Compound	Case	Theory	Remark	Energy relative to the average O site (charge +1) [eV]
H_int in a-InGaSnZnO, In:Ga:Sn:Zn = 2:1:1:2	O-Sn2Zn1 sites, averaged	DFT (r2SCAN)	a learned potential made the glass; not checked against measurements	-0.09